First-principles data

1. CsBaMnS4 (P2_1/m, no. 11): r²SCAN+rVV10 m(Mn) 1.84 μ_B
2. Co3Pt (Cmmm, no. 65): r2SCAN meta-GGA m(Pt) 0.35 μ_B